According to PBEsol, tetragonal (P42/nmc) HfO2 with Sc on 3.12% of the cation sites and P on 3.12% of the cation sites (stress-free, one quasi-random Hf30ScPO64 cell) (remark: not checked against measurements; the tetragonal cell is distorted, and is tetragonal only on average; the cell is held, and may deform if free) has a mean optical dielectric constant of 5.09.